Computed values

FeNi$_5$Al$_6$ [Cmmm]
functional: DFT-r2SCAN
plasma frequency ω$_p$: 5.71 eV
rms Fermi velocity ⟨v_F²⟩^(1/2): 6.39 ×10⁵ m/s
ρ$_{0λ}$ product: 10.0 ×10⁻¹⁶ Ω m²
minimum plasma frequency: 5.53 eV
largest intraband plasma frequency: 5.95 eV
figure of merit ρλ along the optimal transport axis: 9.28 ×10⁻¹⁶ Ω m²